Compound  Space group  Method  Lowest photon energy with direct absorption coefficient α_dir ≥ 1 μm⁻¹ [eV]  Computed absorption onset energy minus bandgap [eV]  Lowest photon energy with direct absorption coefficient α_dir ≥ 10 μm⁻¹ [eV]  α at 589 nm (direct transitions only) [per μm]  η_max of an ideal 0.5 μm thick solar cell (direct transitions only) [%]
Cs2Pa3ReO12  R-3m  r²SCAN shifted to the HSE06 gap  3.46  0.16  4.02  0.00  1.3
LiBiP2O7  P21  r²SCAN shifted to the HSE06 gap  5.90  0.11  5.97  0.00  0.0
Rb3PbMg2Cl9  P-3m1  r²SCAN shifted to the HSE06 gap + SOC  4.66  0.43  4.66  0.00  0.0
C2H6O6S2Zn  Cc  r²SCAN+rVV10 shifted to the HSE06 gap  5.60  0.14  6.31  0.00  0.0